crystal & symmetry & theory & remark & conduction-band effective mass [m_e] \\
\hline
BaIn$_{2}$Se$_{4}$ & I422, No. 97 & DFT (r2SCAN) & doubtful & 0.35 \\
Rb$_{3}$ScBr$_{6}$ & R-3, No. 148 & DFT (r2SCAN) & doubtful & 3.58 \\